Calculated properties

Cu₃AgPt (I4mm) was studied in hybrid DFT (HSE06), where its density of states within about 0.4 eV of the Fermi level equals 0.292 states/eV per atom.
Within DFT (r2SCAN), Ni₅PdMn₄ (Pmmm) (remark: doubtful: it relaxed to a cell whose proportions differ from the given one's by over 8%) is found to have a density of states within about 0.4 eV of the Fermi level of 0.568 states/eV per atom, a spin polarisation near the Fermi level of -48.22 %, a highest zone-centre vibration of the computed cell of 272.7 cm⁻¹ and a largest spin moment on one atom of 3.836 μB.
Neutral B in an interstitial position in GaPtCa (P6̄m2) (supercell size: 36 atoms) was studied in DFT-PBEsol, where its density of states within about 0.4 eV of the Fermi level equals 0.546 states/eV per atom.
Within HSE06+D3(BJ), Cl on the Se site (site 1 of 4) in ordered PtSe₁.₆Te₀.₄ (P1̄) (substituted fraction x = 1/16) is found to have a density of states within about 0.4 eV of the Fermi level of 0.198 states/eV per atom.
Li on the Sc site in rock-salt scandium monosulfide (6.25% Li substitution) was studied in MS2, where its density of states within about 0.4 eV of the Fermi level equals 0.476 states/eV per atom.
GaZnMg₆ (C2/m) was studied in SCAN+rVV10, where its density of states within about 0.4 eV of the Fermi level equals 0.376 states/eV per atom.
In substituting for Au in Sc2AuAg3 (P4mm) (1 in 4) was studied in vdW-DF3-opt2, where its density of states within about 0.4 eV of the Fermi level equals 0.363 states/eV per atom.
Se on the S site (site 2 of 6) in ordered HfS₁.₂Te₀.₈ (P3m1) (substituted fraction x = 1/18) was studied in OFR2 (remark: doubtful: the average over energy may be far from the value at the Fermi level itself, and can even change the other way), where its density of states within about 0.4 eV of the Fermi level equals 0.238 states/eV per atom.
Cu substituting for Pt (4-fold site) in Y2Pt3PdGe4 (C222) (1 in 9) was studied in DFT (r2SCAN), where its density of states within about 0.4 eV of the Fermi level equals 0.425 states/eV per atom.
Ga substituting for Zn in La2FeZnC (P4/mmm) (16.7% Ga) was studied in DFT (r2SCAN), where its density of states within about 0.4 eV of the Fermi level equals 0.693 states/eV per atom, its spin polarisation near the Fermi level equals -12.68 %, its net spin moment of the cell equals 5.223 μB and its largest spin moment on one atom equals 1.675 μB.
Within DFT-PBEsol, a neutral Mo-on-Nb antisite in Mo₂NbTi (Fm3̄m) (supercell size: 32 atoms) is found to have a density of states within about 0.4 eV of the Fermi level of 1.082 states/eV per atom.
Within DFT (LDA), neutral N in an interstitial position in Sn₃IrCa₃ (P1̄) (supercell size: 28 atoms) is found to have a density of states within about 0.4 eV of the Fermi level of 0.452 states/eV per atom.
GaScCa (P4/nmm) was studied in DFT-PBEsol, where its density of states within about 0.4 eV of the Fermi level equals 0.750 states/eV per atom.
Within DFT (r2SCAN), a neutral C monovacancy (next to 3 Mo and 3 Ta) in MoTa₃C₂ (P3m1) (supercell size: 24 atoms) is found to have a density of states within about 0.4 eV of the Fermi level of 0.464 states/eV per atom.
Within hybrid DFT (HSE06), Cd substituting for In (next to 4 Ga and 8 In) in In6GaBi (P4/mmm) (1 in 24) is found to have a density of states within about 0.4 eV of the Fermi level of 0.386 states/eV per atom.
Within DFT (r2SCAN), neutral H in an interstitial position in IrWNbO₉ (P3) (supercell size: 36 atoms) is found to have a density of states within about 0.4 eV of the Fermi level of 0.317 states/eV per atom.